DFT results

[r2SCAN meta-GGA] Si(100)-(2×1), with one Cl on each dimer atom, then modified (Cl replaced by F: 3.4 per nm²), recoil ejection of F from the surface, kick along the outward normal to the F atom, which has 1 F-Si bond to the surface and lies 0.42 Å below the highest atom, 1.18 nm² cell at 0 K: length of its F-Si bond to the surface (before the kick) = 1.61 Å, Bader charge of the kicked F (before the kick) = -0.85 e